Simulation summary

When the palladium(111)/calcium oxide (110) (rock salt type) interface is calculated with r²SCAN+rVV10, the interfacial distance is 2.32 angstrom.